## amorphous SiO<sub>2</sub> with 4.1 OH/nm², WF6 adsorbed on a full inhibitor layer of (dimethylamino)trimethylsilane (bound by SiMe3(NMe2) + H* → SiC3H9* + C2H7N; 2.8 per nm²), 1.45 nm² cell
ωB97M-V//r2SCAN+rVV10 results
remark: not checked against measurements; one patch of a glass that a learned potential made; the slab has a lower form
molecular adsorption energy (negative if bound): -0.34 eV